DFT results

polar o-ZrO2 with 6.25% of the cations replaced by Sr and 3.12% of the O sites left vacant as compensation ((001) film, in-plane biaxial strain -2%, a single quasi-random Zr30Sr2O62 configuration) was studied in r2SCAN+rVV10, where its average polar anion displacement relative to the fluorite structure equals 0.294 Å.